Computed values

Within LAK on r2SCAN geometries, an O atom (bonded to 2 In and 1 Ga; 3.18 Å from the defect) at an O vacancy (charge +2; the missing O was bonded to 3 In and 1 Ga; nearest metals In at 2.1 Å, Ga at 2.3 Å, In at 2.5 Å, In at 3.0 Å and Ga at 3.3 Å) in InGaZnO4 in the amorphous state (remark: such values missed their lab check; a learned potential made the glass; includes a lasting rearrangement of the glass) is found to have a C_Q (e²qQ/h) of ¹⁷O of 4.33 MHz.
An O atom (bonded to 2 Ga and 2 Zn at 1.86 to 2.06 Å) in amorphous Ga-Zn-O with Ga:Zn = 1:5 (non-defective cell, melt-quench realization 2) was studied in r²SCAN (remark: such values missed their lab check; a learned potential made the glass), where its C_Q (e²qQ/h) of ¹⁷O equals -2.09 MHz and its electric field gradient asymmetry parameter equals 0.29.
An O atom (bonded to 1 In and 3 Zn; 3.90 Å from the defect) at interstitial H (charge -1; as a hydroxyl; nearest metals Ga at 2.4 Å, Zn at 2.6 Å, In at 2.7 Å, In at 2.7 Å and Zn at 3.0 Å) in a-In–Ga–Zn–O with cation ratio In:Ga:Zn = 1:3:6 was studied in r²SCAN (remark: such values missed their lab check; a learned potential made the glass; metals trap two of the electrons, and in HSE06 such forms are almost never as stable as charge +1), where its C_Q (e²qQ/h) of ¹⁷O equals 1.37 MHz and its electric field gradient asymmetry parameter equals 0.78.
Within HSE06 on r2SCAN geometries, an O atom (bonded to 3 In and 1 Ga; 3.38 Å from the defect) at interstitial H (charge -1; as H on metal; nearest metals Zn at 1.9 Å, In at 1.9 Å, In at 2.1 Å, In at 3.2 Å and In at 3.3 Å) in a-In–Ga–Zn–O with cation ratio In:Ga:Zn = 2:2:1 (remark: such values missed their lab check; a learned potential made the glass; usually not the lowest form at this charge) is found to have a C_Q (e²qQ/h) of ¹⁷O of -1.42 MHz.
An O atom (bonded to 3 Ga at 1.88 to 1.95 Å) (the higher in coupling of 2 such) in amorphous In-Ga-O with In:Ga = 1:5 (non-defective cell, melt-quench realization 2) was studied in HSE06 on r2SCAN geometries (remark: such values missed their lab check; a learned potential made the glass), where its C_Q (e²qQ/h) of ¹⁷O equals 4.74 MHz.
An O atom (bonded to 2 In and 1 Ga at 1.83 to 2.10 Å) in a-In–Ga–Zn–O with cation ratio In:Ga:Zn = 10:1:1 (non-defective cell, melt-quench realization 1) was studied in LAK on r2SCAN geometries (remark: such values missed their lab check; a learned potential made the glass), where its C_Q (e²qQ/h) of ¹⁷O equals 4.49 MHz.
Within r²SCAN, an O atom (bonded to 4 Zn; 3.16 Å from the defect) at interstitial H (charge -1; as a hydroxyl; nearest metals Zn at 2.4 Å, In at 2.5 Å, Zn at 2.6 Å, In at 2.6 Å and Zn at 2.8 Å) in amorphous In-Zn-O with In:Zn = 1:3 (remark: such values missed their lab check; a learned potential made the glass; metals trap two of the electrons, and in HSE06 such forms are almost never as stable as charge +1; includes a lasting rearrangement of the glass) is found to have a C_Q (e²qQ/h) of ¹⁷O of 2.42 MHz and an electric field gradient asymmetry parameter of 0.46.
Within HSE06 on r2SCAN geometries, an O atom (bonded to 1 In, 1 Ga and 1 Zn; 2.54 Å from the defect) at an O vacancy (charge 0; the missing O was bonded to 3 Ga; nearest metals Ga at 1.4 Å, Ga at 1.7 Å, Ga at 1.9 Å, Zn at 3.5 Å and Zn at 3.5 Å) in a-In–Ga–Zn–O with cation ratio In:Ga:Zn = 1:3:2 (remark: such values missed their lab check; a learned potential made the glass) is found to have a C_Q (e²qQ/h) of ¹⁷O of 5.78 MHz.
Within r²SCAN, an O atom (bonded to 1 In, 1 Ga and 1 Zn; 3.75 Å from the defect) at an O vacancy (charge +2; the missing O was bonded to 2 In, 1 Ga and 1 Zn; nearest metals In at 2.1 Å, Zn at 2.4 Å, Ga at 2.4 Å, In at 2.7 Å and In at 3.5 Å) in a-In–Ga–Zn–O with cation ratio In:Ga:Zn = 2:1:1 (remark: such values missed their lab check; a learned potential made the glass; the structure isn't a minimum in HSE06) is found to have a C_Q (e²qQ/h) of ¹⁷O of 4.92 MHz and an electric field gradient asymmetry parameter of 0.22.
Within r²SCAN, an O atom (bonded to 1 Ga and 3 Zn; 3.79 Å from the defect) at interstitial H (charge -1; as H on metal; nearest metals Zn at 1.7 Å, In at 1.9 Å, Zn at 2.5 Å, In at 2.9 Å and Zn at 3.2 Å) in a-In–Ga–Zn–O with cation ratio In:Ga:Zn = 1:1:4 (remark: such values missed their lab check; a learned potential made the glass; usually not the lowest form at this charge) is found to have a C_Q (e²qQ/h) of ¹⁷O of 1.68 MHz and an electric field gradient asymmetry parameter of 0.73.
Within LAK on r2SCAN geometries, an O atom (bonded to 2 In and 1 Zn; 2.84 Å from the defect) at an O vacancy (charge 0; the missing O was bonded to 2 In and 2 Zn; nearest metals In at 1.7 Å, In at 2.2 Å, Zn at 2.2 Å, Zn at 2.6 Å and In at 3.4 Å) in amorphous In-Ga-Zn oxide (In:Ga:Zn = 4:2:3) (remark: such values missed their lab check; a learned potential made the glass) is found to have a C_Q (e²qQ/h) of ¹⁷O of 5.87 MHz.
An O atom (bonded to 3 Ga; 3.95 Å from the defect) at interstitial H (charge -1; as a hydroxyl; nearest metals Ga at 2.3 Å, Ga at 2.4 Å, Ga at 2.5 Å, In at 2.5 Å and In at 2.8 Å) in a-In–Ga–Zn–O with cation ratio In:Ga:Zn = 2:3:1 was studied in r²SCAN (remark: such values missed their lab check; a learned potential made the glass; it may ionize in a larger cell; metals trap two of the electrons, and in HSE06 such forms are almost never as stable as charge +1), where its C_Q (e²qQ/h) of ¹⁷O equals 4.85 MHz and its electric field gradient asymmetry parameter equals 0.32.